DFT results

r2SCAN gives RbNF6 (R-3) a specific heat at constant volume at 298 K of 0.739 J g⁻¹ K⁻¹. r2SCAN gives Ca2FeN2 (C2/m) a specific heat at constant volume at 298 K of 0.622 J g⁻¹ K⁻¹.